DFT results

rMS-RPBEl predicts that V$_{7}$Rh in No. 139 has a computed band gap of 0.00 eV.

DFT (r2SCAN) predicts that Zr$_{6}$N$_{6}$TeS$_{2}$ in No. 162 has an elastic constant C33 of 257.7 GPa, an elastic constant C44 of 92.64 GPa, a Poisson's ratio (Hill average) of 0.281, a longitudinal speed of sound in a polycrystal of 6.693 km/s, a transverse speed of sound in a polycrystal of 3.693 km/s and an elastic Debye temperature of 492.5 K.